First-principles data

Q: What does LAK on r2SCAN geometries give for a Zn atom (neighbours O at 1.92, 1.99, 2.02 and 2.04 Å; H at 1.74 Å; nearest metal Zn at 2.82 Å; 1.74 Å from the defect) at interstitial H (charge 0; as H on metal; nearest metals Zn at 1.7 Å, Zn at 1.8 Å, Zn at 1.9 Å, Zn at 2.8 Å and Zn at 3.5 Å) in amorphous Ga-Zn mixed oxide with a molar Ga-to-Zn ratio of 1:2 (remark: a learned potential made the glass; the structure isn't a minimum in HSE06; the isotropic part lacks core polarization; this form is never the stable one in HSE06)?
A: The a$_{iso}$(⁶⁷Zn) is -31.6 MHz, the smallest-magnitude principal component of the zinc-67 hyperfine interaction is -23.1 MHz, the intermediate-magnitude principal component of the zinc-67 hyperfine interaction is -27.0 MHz and the ⁶⁷Zn hyperfine principal value (largest in magnitude) is -44.6 MHz.